| formula | symmetry | method | calculated least direct gap [eV] | quasiparticle weight at valence top | quasiparticle weight at conduction bottom | calculated band gap with spin-orbit coupling [eV] | calculated least direct gap with spin-orbit coupling [eV] |
|---|---|---|---|---|---|---|---|
| PaOBr3 | C2/m | GW (G₀W₀@r2SCAN) | 3.78 | 0.76 | 0.68 | 3.55 | 3.55 |